{"formula": "Fe1 Mg1 Ni1 O6 Ru1", "sg": "R3", "xc": "r2SCAN", "largest atomic moment [μB]": 3.64, "magnetisation [T]": 0.00, "lead of parallel spins over the best other order [meV per magnetic atom]": -182}